{"compound": "NdTeCl", "system": "(001) slab, ~8 Å thick", "method": "MS0", "maximum local spin moment [μ_B]": 2.671}